Calculations on a complex of N incorporated on the O sublattice and a F interstitial defect in α-quartz SiO2 (defect charge -1, C1 point symmetry) with DFT-r2SCAN yield a mean distance from N to 2 Si neighbours (for the defect's N) of 1.713 Å, a bond length F-Si (at the defect) of 1.729 Å and a net spin moment of 1 μB.